First-principles data

Compound, Symmetry, Method, Magnetic anisotropy constant [MJ/m³], Magnetic anisotropy energy [meV per magnetic atom]
Cr₂NiRh₂, C2/m, r2SCAN + SOC, 0.50, 0.10
Cr2RhTe6, P-31m, r2SCAN + SOC, 1.03, 0.74